| compound | case | functional | remark | result |
|---|---|---|---|---|
| dried a-SiO₂ with strained, exposed Si sites and 1.4 free OH/nm² | reaction [C4H9S]* + HfCl4 → Cl* + [C4H9S]HfCl3 at a full inhibitor layer of butanethiol (bound by BuSH → C4H9S* + H*; 0.7 per nm²), lateral cell area: 1.45 nm² | r2SCAN+rVV10 | not checked against measurements; one patch of a glass that a learned potential made; the slab has a lower form | ΔETS (vs. separated reactants) 0.55 eV; activation barrier from the adsorbed state 1.60 eV; reaction energy from the separated reactants to the adsorbed products -0.16 eV; ΔE, separated reactants → separated products 0.67 eV |
| Ru (0001), bare | reaction HfCp(NMe2)3 → C11H22HfN3* + H* (by C-H scission; HfCp(NMe2)3 = (cyclopentadienyl)tris(dimethylamido)hafnium) at a full inhibitor layer of ethanethiol (bound by EtSH → C2H5S* + ½ H2; 6.3 per nm²), less one molecule per cell,, lateral cell area: 1.57 nm² | optB88-vdW//r2SCAN+rVV10 | not checked against measurements; an unconfirmed saddle; the inhibitors move aside, over an unknown barrier | ΔETS (vs. separated reactants) 1.10 eV; activation barrier from the adsorbed state 1.95 eV; ΔE‡ shift of the TS level by the inhibitor (inhibited − uninhibited, best site on each) 3.27 eV |
| amorphous Si₃N₄ with 4.3 NH₂ and 4.3 NH per 100 Å² of surface | reaction N-H* + Ti(NMe2)4 → N-Ti(NMe2)3* + HNMe2 (Ti(NMe2)4 = tetrakis(dimethylamido)titanium) at a full inhibitor layer of acetylacetone (enol) (bound by Hacac + NH2* → C5H7O2* + NH3; 3.4 per nm²), lateral cell area: 1.16 nm² | optB88-vdW//r2SCAN+rVV10 | not checked against measurements; from a constrained structure, not a true saddle; its edge-sharing tetrahedra may be unusually reactive; one patch of a glass that a learned potential made; the slab has a lower form | ΔETS (vs. separated reactants) 6.28 eV; activation barrier from the adsorbed state 7.26 eV; ΔE‡ shift of the TS level by the inhibitor (inhibited − uninhibited, best site on each) 6.87 eV |
| amorphous HfO2 with 6.7 OH per nm² | reaction O-H* + HfCl4 → O-HfCl3* + HCl at a full inhibitor layer of bis(dimethylamino)dimethylsilane (bound by SiMe2(NMe2)2 + H* → SiC4H12N* + C2H7N; 1.7 per nm²), 1.19 nm² cell | ωB97M-V//r2SCAN+rVV10 | not checked against measurements; one patch of a glass that a learned potential made | ΔETS (vs. separated reactants) -0.90 eV; activation barrier from the adsorbed state 1.62 eV; ΔE‡ shift of the TS level by the inhibitor (inhibited − uninhibited, best site on each) 0.70 eV |
| bare W(110) | reaction HfCl4 → HfCl3* + Cl* at a full inhibitor layer of methanethiol (bound by MeSH → CH3S* + ½ H2; 8.1 per nm²), less one molecule per cell,, 1.48 nm² cell | optB88-vdW//r2SCAN+rVV10 | not checked against measurements; a higher saddle may lie on the way; a lower path may exist; an unconfirmed saddle; other bonds change too; the inhibitors move aside, over an unknown barrier; the reference layer relaxed to a lower form | ΔETS (vs. separated reactants) -0.58 eV; ΔE‡ shift of the TS level by the inhibitor (inhibited − uninhibited, best site on each) 1.87 eV |